Calculated properties

Ca₂CdO₃ (C2/c, monoclinic) was studied in SevenNet-l3i5 (machine-learned potential), where its G_VRH equals 56.93 GPa, its E_Hill equals 145.2 GPa, its Γ-point frequency of the computational cell's topmost phonon branch equals 437.1 cm-1, its energy relative to the ordered Immm structure equals -0.275 meV per atom, its ν_VRH equals 0.276 and its polycrystalline P-wave velocity equals 6.210 km s⁻¹.

Within rev-vdW-DF2, PdSnSe4 (C2/m) (started as C2/m) is found to have a G_VRH of 19.34 GPa, an E_Hill of 50.35 GPa and a ν_VRH of 0.302.

Within DFT-PBEsol, MgCdBe₂Te₄ (P3m1, trigonal) is found to have a G_VRH of 17.41 GPa, an E_Hill of 46.35 GPa, an elastic stiffness constant C11 of 69.61 GPa, an elastic stiffness constant C12 of 29.34 GPa and an elastic stiffness constant C13 of 28.62 GPa.

Mn₄CuGaC₂ (P-6m2, hexagonal) was studied in MACE-MPA-0 (machine-learned potential), where its G_VRH equals 76.72 GPa, its E_Hill equals 191.2 GPa, its elastic stiffness constant C11 equals 246.0 GPa, its elastic stiffness constant C12 equals 78.00 GPa, its elastic stiffness constant C13 equals 72.29 GPa and its elastic stiffness constant C33 equals 200.4 GPa.

Within SevenNet-0 (machine-learned potential), Pt₃Rh₂Al (Cmmm, orthorhombic) is found to have a G_VRH of 46.66 GPa, an E_Hill of 129.1 GPa, a ν_VRH of 0.384, a polycrystalline P-wave velocity of 4.013 km s⁻¹, an isotropic aggregate V_S of 1.744 km s⁻¹ and a θ_D from elastic constants of 239.1 K.

HfZr₂GeO₈ (Cmmm, orthorhombic) was studied in MACE-MPA-0 (machine-learned potential), where its G_VRH equals 86.98 GPa, its E_Hill equals 225.6 GPa, its ν_VRH equals 0.297, its polycrystalline P-wave velocity equals 6.894 km s⁻¹, its isotropic aggregate V_S equals 3.706 km s⁻¹ and its θ_D from elastic constants equals 534.1 K.

Within DFT (LDA), BaCaF₂ (R-3m, rhombohedral) is found to have a G_VRH of 20.37 GPa, an E_Hill of 54.68 GPa, an elastic stiffness constant C11 of 89.06 GPa, an elastic stiffness constant C12 of 45.63 GPa, an elastic stiffness constant C13 of 39.71 GPa and an elastic stiffness constant C33 of 91.45 GPa.

Within MACE-MPA-0 (machine-learned potential), Hf3FeRh2 (P4/mmm) is found to have a G_VRH of 46.59 GPa, an E_Hill of 127.3 GPa, an elastic stiffness constant C11 of 210.5 GPa, an elastic stiffness constant C12 of 120.9 GPa, an elastic stiffness constant C13 of 139.0 GPa and an elastic stiffness constant C33 of 203.1 GPa.

PbZrSn₂O₇ (P2₁/m, monoclinic) was studied in MACE-MPA-0 (machine-learned potential), where its G_VRH equals 45.51 GPa, its E_Hill equals 119.7 GPa, its ν_VRH equals 0.315, its polycrystalline P-wave velocity equals 5.062 km s⁻¹, its isotropic aggregate V_S equals 2.633 km s⁻¹ and its θ_D from elastic constants equals 356.5 K.

Within DFT-PBEsol, Hg₄SSe₃ (P3m1, trigonal) (at the lattice parameters of Cd₄SSe₃) is found to have a G_VRH of 12.65 GPa, an E_Hill of 35.48 GPa, an elastic stiffness constant C11 of 78.23 GPa, an elastic stiffness constant C12 of 55.51 GPa, an elastic stiffness constant C13 of 46.64 GPa and an elastic stiffness constant C33 of 91.00 GPa.

Within PET-OMat-S (machine-learned potential), Zr₂MoSb (P4/mmm, tetragonal) is found to have a G_VRH of 46.04 GPa, an E_Hill of 123.0 GPa, an elastic stiffness constant C11 of 194.5 GPa, an elastic stiffness constant C12 of 95.74 GPa, an elastic stiffness constant C13 of 85.48 GPa and an elastic stiffness constant C33 of 201.4 GPa.

Within DFT-PBEsol, AuInGa4Se8 (P-42m) is found to have a G_VRH of 18.86 GPa, an E_Hill of 48.94 GPa, an elastic stiffness constant C11 of 63.32 GPa, an elastic stiffness constant C12 of 44.43 GPa, an elastic stiffness constant C13 of 27.15 GPa and an elastic stiffness constant C33 of 49.03 GPa.